Computed values

We ran rev-vdW-DF2 on Ti(NH$_2$)Cl$_3$* dissociation into TiCl$_3$* and NH$_2$* on the N/Ti-terminated TiN(100) surface and found that its Ti-N bond length in the transition state (breaking bond) is 4.20 Å, its absolute value of the transition-state imaginary frequency, frozen slab is 77 cm⁻¹, its total net Bader charge of the adsorbed species in the TS geometry is -0.92 e and its ZPE correction to the forward barrier is -0.06 eV.